| Formula | Space group | Case | Functional | Remark | Result |
|---|---|---|---|---|---|
| rhombohedral GaAlN<sub>2</sub> | R-3m | - | r2SCAN-L | - | V/N 8.9 Å3/atom |
| GaPOS3 | P1 | -2.4% uniaxial strain along [001] | evGW@r2SCAN | - | calculated band-gap energy 5.32 eV |
| SnFe3Ge2 | P6/mmm | - | r²SCAN | - | unit-cell edge length a 5.191 Å; cell length c 4.047 Å; density ρ 7.586 g/cm3; avg. NN distance r<sub>NN</sub> 2.531 Å; shortest Fe–neighbor distance in the first coordination shell 2.518 Å; largest Fe–ligand distance in the first coordination shell 2.596 Å |
| monoclinic Sr<sub>2</sub>CrNbO<sub>6</sub> | C2/m | pressure: 4 GPa | PBEsol | not the ground state | lowest optical-branch frequency at the BZ center (negative for an imaginary mode) 45.95 cm^-1 |